Computed values

- C₉H₁₈N₄O₅ in P2₁: DFT-HSE06 calculated direct gap E_g^dir 5.29 eV, calculated electronic band gap E_g with SOC included 5.03 eV